First-principles data

compound  method  result
CO₂ adspecies on the Si termination of CoSi₂(111)  rev-vdW-DF2  shortest bond from adsorbate O to surface Si 1.83 Å; shortest bond from adsorbate C to surface Co 1.87 Å; shortest bond from adsorbate C to surface Si 2.29 Å; O-C bond length within the adsorbate 1.31 Å
atomic O adsorbed on Ni/Si-terminated NiSi(010) (axes b < a < c)  rev-vdW-DF2  shortest bond from adsorbate O to surface Si 1.72 Å